Relaxed structures from a DFT study of a Ga vacancy near the interface of HfO2 on GaN(0001)

They can include metastable forms and reference structures, such as a clean host or a free molecule. Learned potentials proposed many of the starting structures, and made any amorphous part.

A periodic cell (Ga74H4Hf36N75O73, charge -1), relaxed in r2SCAN:
262
Lattice="11.4785 0 0 -0.4415 11.47 0 0.3635 -0.1144 23.3649" pbc="T T T"
N 5.853 3.445 0.049
N 6.797 0.479 0.052
N 9.037 2.668 0.078
N 2.636 4.044 0.101
N 11.069 4.774 0.089
N 10.305 7.905 0.078
N 1.057 10.325 0.057
N 0.657 1.7 0.17
N 1.907 7.078 0.226
N 7.084 8.694 0.187
N 8.098 5.678 0.252
N 4.908 6.481 0.259
N 4.207 9.372 0.313
N 9.416 10.983 0.32
N 3.744 1.052 0.358
Ga 4.438 4.62 0.716
Ga 8.913 9.124 0.749
Ga 2.842 10.67 0.748
Ga 8.573 0.909 0.764
Ga 10.811 3.006 0.846
Ga 7.624 3.839 0.773
Ga 9.935 6.142 0.826
Ga 0.604 8.488 0.766
Ga 5.939 10.147 0.826
Ga 5.471 1.689 0.851
Ga 2.326 2.275 0.934
Ga 1.329 5.32 0.912
Ga 6.743 6.912 0.926
Ga 0.199 0.001 0.981
Ga 3.533 7.634 1.147
N 0.523 8.554 2.646
N 8.572 0.826 2.736
N 4.534 4.576 2.702
N 8.976 9.179 2.74
N 2.793 10.754 2.731
N 5.469 1.58 2.786
N 10.746 3.083 2.815
N 7.659 3.861 2.75
N 1.438 5.289 2.773
N 9.899 6.146 2.786
N 6.85 6.893 2.818
N 5.986 10.072 2.759
N 0.158 0.045 2.881
N 2.362 2.313 2.857
N 3.834 7.723 3.056
Ga 5.105 6.298 3.322
Ga 4.207 9.603 3.296
Ga 6.83 0.35 3.414
Ga 3.683 1.042 3.397
Ga 8.996 2.591 3.406
Ga 5.884 3.364 3.385
Ga 2.748 4.156 3.408
Ga 11.243 4.896 3.448
Ga 8.169 5.624 3.424
Ga 10.404 7.942 3.375
Ga 7.238 8.712 3.391
Ga 1.051 10.151 3.402
Ga 9.414 10.958 3.388
Ga 0.581 1.83 3.463
Ga 3.685 7.681 5.075
N 5.875 3.331 5.345
N 5.053 6.328 5.288
N 4.146 9.541 5.273
N 6.781 0.286 5.361
N 3.657 1.042 5.356
N 0.555 1.805 5.417
N 8.98 2.574 5.383
N 2.761 4.126 5.393
N 11.235 4.911 5.448
N 8.116 5.625 5.388
N 10.385 7.909 5.398
N 7.221 8.677 5.355
N 1.017 10.174 5.389
N 9.393 10.957 5.361
Ga 0.116 0 5.992
Ga 8.534 0.773 6.008
Ga 5.43 1.537 5.957
Ga 2.329 2.314 5.981
Ga 10.735 3.104 6.046
Ga 7.638 3.838 5.988
Ga 4.537 4.599 5.956
Ga 9.869 6.149 6.046
Ga 6.752 6.897 5.97
Ga 8.989 9.17 6.01
Ga 5.883 9.954 5.959
Ga 2.776 10.715 5.955
Ga 1.512 5.374 6.179
Ga 0.618 8.452 6.178
N 2.347 7.283 6.344
N 3.223 7.53 7.751
N 5.377 1.491 7.902
N 2.269 2.265 7.936
N 7.574 3.802 7.946
N 4.457 4.543 7.907
N 6.61 6.881 7.937
N 5.742 9.891 7.91
N 2.664 10.691 7.912
N 11.514 -0.005 7.96
N 8.445 0.715 7.967
N 10.643 3.041 8.028
N 9.74 6.112 8.021
N 8.852 9.166 7.981
N 1.312 5.274 8.119
N 0.387 8.411 8.111
Ga 4.798 6.346 8.447
Ga 3.942 9.378 8.45
Ga 3.609 0.996 8.522
Ga 5.798 3.272 8.52
Ga 6.663 0.199 8.571
Ga 0.517 1.756 8.605
Ga 8.866 2.493 8.589
Ga 2.711 4.022 8.588
Ga 7.952 5.598 8.585
Ga 7.077 8.667 8.6
Ga 0.901 10.207 8.608
Ga 9.331 10.932 8.649
Ga 11.019 4.821 8.707
Ga 1.632 7.076 8.747
Ga 10.107 7.892 8.712
N 3.618 0.981 10.445
N 5.784 3.249 10.446
N 4.796 6.369 10.448
N 3.967 9.365 10.441
N 6.661 0.183 10.521
N 2.739 4.011 10.515
N 7.919 5.578 10.539
N 0.894 10.19 10.537
N 0.538 1.758 10.585
N 8.855 2.463 10.563
N 7.068 8.677 10.551
N 9.341 10.927 10.623
N 11.039 4.843 10.722
N 1.713 7.091 10.687
N 10.11 7.867 10.675
Ga 5.363 1.484 11.145
Ga 2.353 2.234 11.14
Ga 10.63 3.003 11.103
Ga 7.513 3.765 11.064
Ga 4.502 4.536 11.096
Ga 6.59 6.896 11.075
Ga 2.682 10.691 11.067
Ga 8.394 0.654 11.193
Ga 1.423 5.227 11.189
Ga 3.508 7.641 11.175
Ga 0.392 8.453 11.177
Ga 5.707 9.915 11.226
Ga 11.542 -0.023 11.28
Ga 9.622 6.104 11.364
Ga 8.802 9.161 11.37
O 5.33 1.303 12.945
O 10.575 2.771 12.95
O 7.518 3.65 12.933
O 4.836 4.271 12.914
O 6.355 6.915 12.918
H 8.742 9.26 12.916
O 2.514 10.982 12.856
O 2.513 2.335 13.02
O 2.086 5.224 12.965
O 0.575 8.606 13.038
O 0.325 0.067 13.14
O 8.269 0.6 13.121
O 9.128 6.173 13.141
O 3.36 7.853 13.051
O 5.575 9.894 13.085
Hf 8.805 2.446 13.95
Hf 1.529 7.01 13.884
Hf 0.697 1.92 14
Hf 6.502 5.147 14.051
Hf 3.907 0.818 14.159
Hf 5.114 8.061 14.15
Hf 1.231 10.172 14.346
Hf 3.418 4.342 14.358
O 4.745 6.05 14.613
O 11.437 5.942 14.666
Hf 6.894 11.063 14.693
O 6.81 8.986 14.949
O 8.951 4.081 15.107
Hf 9.453 6.139 15.073
O 1.869 0.782 15.156
O 1.54 3.397 15.174
O 3.085 10.435 15.163
O 10.458 1.797 15.363
O 2.439 5.879 15.407
O 5.557 0.394 15.527
O 3.987 2.526 15.473
O 1.498 8.249 15.464
O 7.763 1.673 15.57
O 7.449 6.352 15.599
O 6.051 4.087 15.707
O -0.147 10.116 15.801
O 8.552 10.665 15.871
O 4.304 8.375 16.094
Hf 0.721 4.894 16.333
O 9.691 7.886 16.286
Hf 10.721 0.137 16.669
Hf 5.979 2.231 16.689
Hf 7.802 8.766 16.654
O 10.058 5.191 16.908
Hf 4.188 10.384 16.852
Hf 9.376 3.102 16.967
Hf 2.991 7.119 16.964
Hf 2.479 2.206 17.066
O 6.241 10.181 17.082
Hf 0.034 8.565 17.215
O 4.626 5.784 17.265
O 11.49 3.389 17.448
O 2.415 4.347 17.415
Hf 6.626 5.452 17.393
O 0.777 6.572 17.454
O 0.875 1.05 17.576
O 7.519 3.479 17.592
O 3.581 0.53 17.686
O 6.776 7.502 17.912
O 2.066 8.907 17.855
O 9.796 1.385 18.048
O 4.451 2.866 18.109
O 10.593 10.175 18.183
O 6.127 0.917 18.328
O 8.149 9.522 18.662
O 8.449 5.931 18.818
O 4.442 9.778 18.824
Hf 3.8 4.765 18.859
Hf 10.395 5.731 18.876
O 3.136 6.766 19.014
O 10.726 7.712 19.111
Hf 6.358 10.567 19.145
Hf 11.559 2.21 19.165
O 5.882 4.912 19.245
O 2.174 2.592 19.282
O 10.137 3.75 19.512
Hf 4.315 1.213 19.595
Hf 2.876 8.853 19.714
Hf 7.727 7.615 19.77
Hf 9.644 10.435 19.934
O 11.377 0.547 20.321
O 2.347 10.667 20.33
O 8.362 0.131 20.401
O 6.38 8.976 20.532
O 5.7 0.077 20.713
O 5.585 2.517 20.659
O 1.589 5.058 20.669
O 1.433 7.826 20.931
O 9.062 8.648 20.909
O 4.037 4.707 21.018
O 10.172 5.882 21.034
Hf 6.196 4.404 21.143
O 11.686 2.861 21.229
O 8 3.381 21.212
O 4.03 7.874 21.153
O 11.171 9.849 21.234
O 2.996 1.48 21.322
O 6.843 6.467 21.257
Hf 10.908 7.832 21.312
Hf 7.116 1.325 21.448
Hf 2.146 3.317 21.537
Hf 1.484 -0.083 21.585
Hf 10.032 3.912 21.626
Hf 2.726 6.413 21.594
Hf 5.737 8.07 22.2
H 8.371 5.789 22.623
H 4.033 1.045 22.706
H 9.883 10.858 22.673

A periodic cell (Ga74H4Hf36N75O73, charge -1), relaxed in r2SCAN:
262
Lattice="11.4785 0 0 -0.4415 11.47 0 0.3635 -0.1144 23.3649" pbc="T T T"
N 6.712 0.428 0.076
N 8.938 2.607 0.066
N 5.769 3.39 0.073
N 2.562 3.986 0.086
N 10.952 4.729 0.1
N 4.864 6.392 0.11
N 1.812 7.033 0.119
N 10.223 7.868 0.063
N 1 10.276 0.068
N 0.567 1.606 0.171
N 6.987 8.64 0.206
N 4.149 9.356 0.196
N 7.987 5.646 0.271
N 9.329 10.928 0.321
N 3.666 0.996 0.368
Ga 4.359 4.582 0.726
Ga 0.535 8.444 0.689
Ga 8.81 9.077 0.727
Ga 8.482 0.849 0.777
Ga 10.723 2.925 0.812
Ga 7.54 3.795 0.78
Ga 1.24 5.277 0.801
Ga 9.822 6.11 0.814
Ga 5.827 10.083 0.847
Ga 2.793 10.609 0.76
Ga 5.391 1.638 0.873
Ga 2.24 2.22 0.902
Ga 3.5 7.608 0.934
Ga 6.605 6.867 0.957
Ga -0.33 11.392 0.981
N 0.38 8.535 2.589
N 8.475 0.763 2.745
N 4.443 4.583 2.72
N 1.293 5.145 2.687
N 8.871 9.133 2.724
N 5.386 1.552 2.805
N 2.277 2.264 2.834
N 10.655 2.992 2.782
N 7.571 3.816 2.753
N 9.767 6.098 2.768
N 3.722 7.694 2.789
N 5.842 10.001 2.798
N 2.74 10.686 2.752
N 6.666 6.852 2.857
N -0.365 11.433 2.878
Ga 6.72 0.286 3.431
Ga 3.614 0.987 3.409
Ga 8.895 2.535 3.411
Ga 5.79 3.349 3.399
Ga 2.688 4.102 3.409
Ga 11.086 4.813 3.417
Ga 8.02 5.589 3.431
Ga 4.853 6.349 3.446
Ga 10.26 7.881 3.369
Ga 7.123 8.664 3.413
Ga 4.059 9.428 3.416
Ga 1.005 10.113 3.414
Ga 9.322 10.907 3.401
Ga 0.509 1.765 3.458
N 10.225 7.883 5.345
N 6.713 0.245 5.376
N 3.611 0.99 5.363
N 0.503 1.764 5.403
N 8.903 2.527 5.378
N 5.81 3.314 5.356
N 2.716 4.059 5.367
N 11.094 4.813 5.38
N 8.024 5.593 5.385
N 4.929 6.351 5.39
N 7.139 8.65 5.373
N 4.064 9.417 5.375
N 0.964 10.161 5.372
N 9.333 10.926 5.362
N 1.845 7.103 5.563
Ga 8.474 0.737 6.015
Ga 5.379 1.514 5.972
Ga 2.283 2.271 5.98
Ga 10.665 3.044 6.033
Ga 7.58 3.807 5.999
Ga 4.476 4.578 5.998
Ga 1.389 5.342 5.992
Ga 9.795 6.107 6.01
Ga 6.689 6.871 6.01
Ga 3.588 7.629 5.99
Ga 0.519 8.367 5.984
Ga 8.906 9.145 6.014
Ga 5.819 9.925 6.006
Ga 2.729 10.671 5.997
Ga 11.106 11.433 5.987
N 11.541 -0.017 7.95
N 5.391 1.494 7.917
N 2.286 2.264 7.932
N 4.495 4.57 7.945
N 8.474 0.721 7.972
N 10.672 3.043 8.013
N 7.591 3.797 7.955
N 1.381 5.31 7.999
N 9.783 6.101 7.981
N 6.688 6.873 7.978
N 3.609 7.632 7.989
N 0.481 8.39 7.984
N 8.898 9.154 7.981
N 5.815 9.915 7.96
N 2.723 10.675 7.95
Ga 3.624 0.997 8.538
Ga 5.811 3.274 8.538
Ga 6.699 0.217 8.591
Ga 0.537 1.748 8.595
Ga 8.897 2.501 8.587
Ga 2.732 4.043 8.552
Ga 11.099 4.843 8.644
Ga 8.011 5.594 8.589
Ga 4.916 6.355 8.603
Ga 1.827 7.117 8.568
Ga 10.202 7.881 8.648
Ga 7.134 8.662 8.639
Ga 4.054 9.41 8.601
Ga 0.945 10.178 8.562
Ga 9.361 10.924 8.639
N 6.703 0.201 10.541
N 3.647 1.005 10.466
N 5.819 3.251 10.466
N 2.771 4.03 10.493
N 7.982 5.583 10.543
N 0.938 10.196 10.504
N 0.568 1.761 10.577
N 8.895 2.478 10.563
N 4.886 6.351 10.576
N 1.801 7.114 10.585
N 10.185 7.876 10.616
N 7.12 8.678 10.598
N 4.036 9.418 10.562
N 9.38 10.931 10.611
N 11.103 4.854 10.666
Ga 2.373 2.263 11.132
Ga 10.675 3.026 11.081
Ga 7.552 3.78 11.058
Ga 4.531 4.525 11.128
Ga 1.473 5.279 11.13
Ga 0.473 8.442 11.115
Ga 2.709 10.715 11.086
Ga 8.445 0.665 11.178
Ga 5.398 1.491 11.166
Ga 6.673 6.893 11.152
Ga 3.565 7.653 11.185
Ga 11.582 -0.026 11.257
Ga 9.702 6.117 11.311
Ga 5.774 9.94 11.279
Ga 8.882 9.157 11.356
O 10.591 2.797 12.935
O 7.513 3.667 12.928
O 2.072 5.258 12.947
H 8.857 9.249 12.907
O 2.499 11.026 12.87
O 5.363 1.282 12.97
O 2.51 2.381 13.028
O 4.816 4.218 12.954
O 6.415 6.898 12.996
O 0.624 8.624 12.996
O 0.327 0.075 13.131
O 8.302 0.602 13.107
O 9.236 6.23 13.086
O 3.387 7.866 13.079
O 5.637 9.928 13.14
Hf 8.812 2.46 13.914
Hf 1.533 7.038 13.883
Hf 0.695 1.926 13.986
Hf 6.454 5.1 14.093
Hf 3.914 0.827 14.171
Hf 5.133 8.035 14.184
Hf 3.355 4.34 14.343
Hf 1.228 10.189 14.34
O 4.71 6.032 14.617
Hf 6.878 11.075 14.644
O 11.437 5.976 14.678
Hf 9.431 6.179 15.023
O 6.812 8.995 14.982
O 8.949 4.099 15.066
O 1.87 0.803 15.161
O 1.489 3.41 15.192
O 3.081 10.446 15.169
O 10.458 1.829 15.364
O 2.419 5.907 15.422
O 5.562 0.393 15.549
O 7.751 1.702 15.532
O 3.974 2.534 15.463
O 1.46 8.271 15.473
O 7.435 6.322 15.589
O 6.034 4.091 15.777
O 11.324 10.149 15.8
O 8.544 10.712 15.871
O 4.293 8.378 16.114
O 9.688 7.932 16.237
Hf 0.696 4.938 16.326
Hf 10.712 0.17 16.671
Hf 6 2.223 16.707
Hf 7.824 8.829 16.665
Hf 9.364 3.129 16.919
O 9.996 5.248 16.867
Hf 4.19 10.389 16.857
Hf 2.978 7.127 16.995
Hf 2.506 2.211 17.051
O 6.235 10.176 17.126
Hf -0.006 8.584 17.193
O 4.649 5.849 17.299
O 2.422 4.35 17.369
Hf 6.671 5.46 17.426
O 0.728 6.59 17.503
O 0.846 1.165 17.559
O 7.533 3.452 17.598
O 11.403 3.548 17.564
O 3.552 0.519 17.702
O 6.863 7.51 17.915
O 2.051 8.909 17.855
O 9.791 1.42 18.04
O 4.425 2.835 18.105
O 10.625 10.202 18.192
O 6.115 0.922 18.352
O 8.185 9.573 18.667
Hf 3.821 4.74 18.804
O 8.416 5.83 18.804
O 4.423 9.827 18.843
Hf 10.389 5.652 18.86
O 3.073 6.731 19.053
O 10.475 7.677 19.101
Hf 11.525 2.254 19.187
Hf 6.37 10.569 19.165
O 2.131 2.693 19.309
O 5.863 4.86 19.256
Hf 4.309 1.159 19.625
O 10.07 3.731 19.599
Hf 7.87 7.595 19.735
Hf 2.843 8.929 19.712
Hf 9.637 10.481 19.947
O 11.38 0.572 20.319
O 2.341 10.733 20.335
O 8.348 0.168 20.43
O 6.418 8.93 20.458
O 5.696 0.063 20.74
O 5.533 2.512 20.694
O 1.37 5.118 20.703
O 1.35 7.894 20.837
O 3.899 4.705 20.954
O 10.053 5.907 21.043
O 9.031 8.741 20.985
O 3.988 7.921 21.113
Hf 6.14 4.416 21.176
O 6.873 6.462 21.186
O 11.162 9.868 21.229
O 2.952 1.495 21.332
O 11.66 2.863 21.27
O 7.921 3.423 21.255
Hf 10.838 7.839 21.295
Hf 2.126 3.351 21.445
Hf 2.633 6.44 21.433
Hf 7.08 1.341 21.495
Hf 1.442 -0.049 21.613
Hf 9.98 3.93 21.655
Hf 5.746 8.034 22.094
H 8.245 5.766 22.645
H 3.983 0.987 22.715
H 9.796 10.813 22.674

A periodic cell (Ga74H4Hf36N75O73, charge +1), relaxed in r2SCAN:
262
Lattice="11.4785 0 0 -0.4415 11.47 0 0.3635 -0.1144 23.3649" pbc="T T T"
N 2.574 3.938 0.047
N 6.702 0.397 0.088
N 8.935 2.577 0.08
N 5.778 3.38 0.074
N 10.938 4.689 0.094
N 10.268 7.872 0.122
N 1.016 10.246 0.104
N 0.553 1.549 0.2
N 4.855 6.388 0.191
N 6.979 8.628 0.212
N 7.989 5.647 0.288
N 4.122 9.326 0.259
N 9.318 10.902 0.339
N 3.674 1.003 0.356
Ga 0.63 8.381 0.462
Ga 4.346 4.552 0.684
Ga 3.418 7.551 0.687
Ga 8.806 9.06 0.701
Ga 8.471 0.826 0.783
Ga 10.721 2.891 0.828
Ga 7.546 3.782 0.766
Ga 1.244 5.217 0.757
Ga 9.842 6.089 0.794
Ga 5.815 10.06 0.834
Ga 2.805 10.648 0.764
Ga 5.394 1.632 0.866
Ga 2.231 2.207 0.893
Ga 6.598 6.863 0.937
Ga -0.343 11.348 0.989
N 1.487 8.503 2.416
N 2.68 8.165 2.465
N 1.314 5.248 2.632
N 7.573 3.803 2.749
N 4.425 4.565 2.706
N 8.865 9.125 2.73
N 8.462 0.731 2.756
N 5.402 1.556 2.799
N 2.261 2.289 2.827
N 10.651 2.975 2.788
N 9.772 6.084 2.762
N 5.779 9.96 2.8
N 2.761 10.844 2.767
N 6.655 6.862 2.856
N -0.363 11.354 2.888
Ga 6.707 0.273 3.441
Ga 3.622 1.099 3.438
Ga 8.903 2.513 3.419
Ga 5.809 3.311 3.407
Ga 2.612 4.141 3.382
Ga 11.158 4.807 3.394
Ga 8.029 5.534 3.44
Ga 7.071 8.682 3.442
Ga 3.989 9.563 3.446
Ga 9.314 10.909 3.437
Ga 0.508 1.754 3.454
Ga 5.07 6.106 3.54
Ga 9.899 7.777 3.541
Ga 1.086 10.245 3.487
N 6.697 0.245 5.378
N 3.605 1.018 5.382
N 0.494 1.761 5.396
N 8.892 2.53 5.379
N 5.801 3.329 5.356
N 2.693 4.079 5.351
N 11.091 4.819 5.365
N 8.013 5.604 5.383
N 4.911 6.368 5.385
N 10.201 7.892 5.389
N 7.13 8.659 5.383
N 4.04 9.417 5.362
N 0.958 10.174 5.396
N 9.322 10.931 5.381
N 1.818 7.133 5.46
Ga 11.533 -0.02 6.018
Ga 8.459 0.749 6.032
Ga 5.373 1.525 5.994
Ga 2.264 2.298 5.991
Ga 10.664 3.052 6.032
Ga 7.574 3.808 6.014
Ga 4.438 4.562 6.017
Ga 1.385 5.393 5.982
Ga 9.797 6.074 6.05
Ga 6.691 6.886 6.046
Ga 3.521 7.635 6.002
Ga 0.543 8.361 6.016
Ga 5.8 9.932 6.024
Ga 2.724 10.703 6.032
Ga 8.881 9.18 6.074
N 5.386 1.507 7.924
N 2.275 2.28 7.935
N 4.485 4.582 7.945
N 11.532 -0.005 7.963
N 8.466 0.731 7.979
N 10.666 3.053 8.008
N 7.585 3.809 7.957
N 1.372 5.33 7.992
N 9.775 6.109 7.994
N 6.678 6.882 7.986
N 3.598 7.643 7.982
N 0.465 8.406 7.995
N 8.884 9.166 8.007
N 5.801 9.923 7.962
N 2.717 10.688 7.963
Ga 3.615 1.018 8.55
Ga 5.805 3.288 8.549
Ga 6.69 0.228 8.602
Ga 0.53 1.763 8.608
Ga 8.894 2.513 8.596
Ga 2.714 4.062 8.56
Ga 8.003 5.6 8.607
Ga 4.899 6.368 8.615
Ga 1.814 7.128 8.582
Ga 4.043 9.415 8.616
Ga 0.933 10.19 8.582
Ga 11.102 4.849 8.654
Ga 10.197 7.892 8.671
Ga 7.119 8.674 8.662
Ga 9.354 10.941 8.663
N 6.699 0.211 10.542
N 3.644 1.022 10.47
N 5.815 3.266 10.469
N 2.765 4.045 10.496
N 7.977 5.595 10.549
N 0.933 10.208 10.515
N 0.564 1.772 10.583
N 8.893 2.49 10.566
N 4.88 6.363 10.578
N 1.795 7.128 10.59
N 10.179 7.888 10.628
N 7.113 8.689 10.607
N 4.029 9.429 10.566
N 9.377 10.94 10.622
N 11.099 4.864 10.667
Ga 2.369 2.279 11.139
Ga 10.673 3.037 11.088
Ga 7.549 3.79 11.066
Ga 4.525 4.537 11.131
Ga 1.466 5.292 11.136
Ga 0.468 8.454 11.127
Ga 2.705 10.73 11.086
Ga 8.441 0.677 11.18
Ga 5.396 1.505 11.167
Ga 6.667 6.902 11.157
Ga 3.558 7.665 11.193
Ga 11.579 -0.013 11.27
Ga 9.701 6.125 11.315
Ga 5.766 9.953 11.283
Ga 8.876 9.167 11.371
O 10.599 2.804 12.94
O 7.515 3.678 12.934
H 8.846 9.259 12.921
O 2.499 11.049 12.865
O 5.382 1.293 12.969
O 2.509 2.405 13.033
O 4.814 4.225 12.953
O 2.064 5.272 12.952
O 6.415 6.906 12.997
O 0.627 8.635 13.006
O 0.332 0.086 13.143
O 8.312 0.61 13.1
O 9.243 6.234 13.088
O 3.386 7.877 13.083
O 5.632 9.941 13.141
Hf 8.816 2.47 13.908
Hf 1.538 7.05 13.89
Hf 0.699 1.938 13.994
Hf 6.446 5.109 14.089
Hf 3.929 0.836 14.162
Hf 5.139 8.043 14.178
Hf 3.346 4.346 14.334
Hf 1.238 10.206 14.331
O 4.704 6.036 14.617
Hf 6.884 11.083 14.623
O 11.445 5.99 14.694
Hf 9.438 6.18 15.02
O 6.822 9.003 14.969
O 8.976 4.1 15.068
O 1.896 0.819 15.162
O 1.48 3.419 15.21
O 3.096 10.445 15.152
O 10.466 1.833 15.375
O 3.99 2.547 15.444
O 2.42 5.918 15.438
O 5.574 0.394 15.543
O 7.761 1.7 15.52
O 1.464 8.279 15.486
O 7.443 6.328 15.578
O 6.057 4.099 15.783
O -0.14 10.168 15.799
O 8.552 10.718 15.868
O 4.313 8.383 16.112
O 9.706 7.945 16.229
Hf 0.702 4.962 16.34
Hf 7.842 8.84 16.642
Hf 10.706 0.172 16.673
Hf 6.025 2.224 16.689
Hf 4.201 10.395 16.837
Hf 9.383 3.134 16.911
O 9.983 5.261 16.883
Hf 2.52 2.2 17.016
Hf 3 7.149 16.989
O 6.246 10.169 17.125
Hf 0.005 8.598 17.16
O 4.675 5.867 17.3
O 2.427 4.339 17.371
Hf 6.714 5.451 17.412
O 0.844 1.192 17.537
O 0.711 6.607 17.543
O 7.555 3.436 17.592
O 11.401 3.605 17.621
O 3.554 0.509 17.678
O 2.081 8.925 17.843
O 6.92 7.496 17.905
O 9.812 1.424 18.052
O 4.447 2.827 18.074
O 10.651 10.188 18.204
O 6.113 0.925 18.352
Hf 3.859 4.713 18.748
O 8.207 9.576 18.661
O 8.421 5.764 18.849
O 4.431 9.86 18.84
Hf 10.419 5.593 18.883
O 3.096 6.744 19.056
O 10.326 7.633 19.149
Hf 6.386 10.581 19.143
Hf 11.551 2.248 19.179
O 5.89 4.83 19.23
O 2.204 2.608 19.295
Hf 4.291 1.149 19.592
O 10.08 3.691 19.642
Hf 7.942 7.577 19.687
Hf 2.846 8.999 19.699
Hf 9.636 10.48 19.951
O 11.379 0.567 20.313
O 2.305 10.776 20.32
O 8.349 0.165 20.43
O 6.44 8.923 20.417
O 1.314 5.057 20.512
O 5.69 0.051 20.738
O 5.516 2.501 20.691
O 1.275 7.92 20.703
O 3.878 4.716 20.905
O 9.009 8.76 21.031
Hf 6.18 4.376 21.122
O 10.069 5.877 21.104
O 3.957 7.965 21.141
Hf 2.561 6.42 21.184
O 6.858 6.461 21.188
O 0.243 2.829 21.291
O 7.931 3.392 21.261
Hf 10.798 7.836 21.264
O 11.146 9.878 21.279
O 2.948 1.483 21.37
Hf 2.185 3.343 21.386
Hf 7.066 1.313 21.491
Hf 1.407 -0.005 21.618
Hf 10.014 3.885 21.672
Hf 5.773 8.025 22.002
H 3.983 1.004 22.704
H 8.263 5.748 22.655
H 9.794 10.786 22.692
N 2.139 6.82 23.265
